| formula | system | theory | remark | result |
|---|---|---|---|---|
| β-Si3N4(0001) with 6.0 NH2 and 6.0 NH per nm² | etch step (*N)Si(OH)3 + H2O(g) → *NH + Si(OH)4(g) (H2O breaking the last Si-N back bond, with a neighbouring group of the surface as the proton's relay; once the site has reacted with 2 H2O), 1.50 nm² cell | RPBE//r²SCAN+rVV10 | not checked against measurements | adsorption energy of the pre-reaction complex (negative if exothermic) -0.27 eV; overall reaction energy (isolated reactants to isolated products) -0.89 eV; reaction energy before product desorption (relative to isolated reactants) -1.06 eV; desorption energy of the gas-phase product 0.17 eV |
| polar orthorhombic (Pca21) HfO2 with Y on 3.12% of the cation sites and P on 3.12% of the cation sites | stress-free, one quasi-random Hf30YPO64 cell | r²SCAN+rVV10 | - | volume per cation 33.38 Å^3; mean polar off-site displacement of the anion sublattice from fluorite 0.258 Å |
| hydroxylated wurtzite ZnO(0001) surface with a bridging OH density of 5.6 nm⁻² | reaction O-SnCl3* + H2O → O-SnCl2(OH)* + HCl (co-reactant's ligand exchange; following O-H* + SnCl4 → O-SnCl3* + HCl; the grafted Sn is bonded to one O and one OH of the surface), 1.08 nm² cell | r²SCAN+rVV10 | not checked against measurements; the polar slab has an unscreened field | precursor-state adsorption energy before reaction (negative = bound) -1.43 eV; reaction energy ΔE, separated reactants → separated products 0.63 eV; overall reaction energy at the best site found, separated reactants to separated products 0.21 eV; energy of the adsorbed products relative to the separated reactants, before desorption 0.13 eV; desorption energy of the gaseous product 0.50 eV |
| aqueous [Ce(H3SiO4)(OH)(H2O)6]²⁺ ion | square antiprismatic, singlet, ligand bound by 1 O, protonated at O ×3; ligand, in any protonation state: silicate | B3LYP-D4/C-PCM with no outer waters | - | bond length between Ce and the ligand O atom 2.151 Å; bond distance between cerium and the hydroxyl oxygen 2.082 Å; shortest Ce–O(water) distance 2.522 Å; d_max(Ce–OH2) 2.584 Å |